EuPbTi2O6 (I-42m) was studied in AM05+U, where its largest on-site spin moment equals 6.710 μB.
Within HSE06, a sheet of GaFeO₂Br₂ is found to have a largest on-site spin moment of 4.091 μB.
Within r2SCAN, SnMn₂NaF₉ (C2/c, monoclinic) is found to have a largest on-site spin moment of 3.820 μB.
Within RPBE, MnCdTe₂ (Cm, monoclinic) (+1.5% shear strain between [100] and [010]) is found to have a largest on-site spin moment of 4.059 μB.